Computed values

ZrRuSe [F-43m]
functional: PET-OMat-S (machine-learned potential)
remark: without LO-TO splitting
highest zone-center phonon frequency: 227 cm⁻¹

Ba₄GeP [#123]
functional: PET-MAD-S 1.6 (machine-learned potential)
remark: without LO-TO splitting
highest zone-center phonon frequency: 178 cm⁻¹

La-In-Ga-Al compound La₂InGa₃Al₄ [#38], uniaxially strained by -0.8% along [001]
functional: DFT (r2SCAN)
remark: without LO-TO splitting
highest zone-center phonon frequency: 288 cm⁻¹

sulphur [#67]
functional: PET-OMat-S+D3(BJ) (machine-learned potential)
remark: doubtful: it relaxed to a cell whose proportions differ from the given one's by over 8%; without LO-TO splitting
highest zone-center phonon frequency: 733 cm⁻¹
measured: S (orthorhombic (rhombic), Fddd): highest zone-centre phonon = 477 cm⁻¹ (100 K, Raman-active Ag internal mode, Raman scattering)

TiNH [#216]
functional: PET-OMat-S (machine-learned potential)
remark: without LO-TO splitting
highest zone-center phonon frequency: 1118 cm⁻¹

Ag2Zn2TeO6 [C2/m], at 16 GPa
functional: MACE-MPA-0+D3(BJ) (machine-learned potential)
remark: without LO-TO splitting
highest zone-center phonon frequency: 657 cm⁻¹

SnTe2 [R-3m], on the lattice of TiTe2
functional: r²SCAN+D3(BJ)
remark: without LO-TO splitting
highest zone-center phonon frequency: 157 cm⁻¹

Ge2Bi2S5 [R3m]
functional: rVV10
remark: without LO-TO splitting
highest zone-center phonon frequency: 264 cm⁻¹

In₇NP₆ [#119]
functional: GFN1-xTB (tight binding)
remark: without LO-TO splitting
highest zone-center phonon frequency: 383 cm⁻¹

α-Bi₂SeO₅, uniaxially strained by -0.8% along [001]
functional: r²SCAN+D3(BJ)
remark: without LO-TO splitting
highest zone-center phonon frequency: 820 cm⁻¹

CaTi₂O₅ (calcium titanium oxide) [#59]
functional: DFT (r2SCAN)
remark: without LO-TO splitting
highest zone-center phonon frequency: 883 cm⁻¹

epsilon-trinickel nitride
functional: DFT (PBEsol)
remark: without LO-TO splitting
highest zone-center phonon frequency: 638 cm⁻¹

Zn₂Cd₃SSe₄ [#44]
functional: DFT (r2SCAN)
remark: without LO-TO splitting
highest zone-center phonon frequency: 285 cm⁻¹

MgCd2S2Te [P3m1], +4.5% biaxial strain in the (0001) plane
functional: SevenNet-l3i5 (machine-learned potential)
remark: without LO-TO splitting
highest zone-center phonon frequency: 271 cm⁻¹

K₃AlP₂ (potassium aluminum phosphide) [#72]
functional: PET-OMAD-S (machine-learned potential)
remark: without LO-TO splitting
highest zone-center phonon frequency: 367 cm⁻¹

Pt5Au [P4/mmm], +1.2% biaxial strain in the (001) plane
functional: hybrid DFT (HSE06)
remark: without LO-TO splitting
highest zone-center phonon frequency: 189 cm⁻¹